diffusion of Re along the (11-22)[1-100] symmetric tilt GB in hcp Ru was studied in r2SCAN (remark: this method missed its lab check), where its energy of the substitutional Re above the most stable state of Re there equals 0.00 eV and its energy of the pair of substitutional Re and a vacancy on Ru sites above the most stable state of Re there equals 2.29 eV.